Calculated properties

an O vacancy near the interface of SiO2 on Si0.5Ge0.5(001) strained to Si, 0.9 Å into the Si0.5Ge0.5 from interface 1, total charge 0, reaction: among the atoms of Si-Si + NH3, a step that breaks N-H and forms Si-H by HSE06 (remark: one path at one site in one model; not checked against measurements) => EIS relative to neutral site + NH3(g) -0.14 eV, energy of the final state with respect to the neutral site plus free NH3 -0.51 eV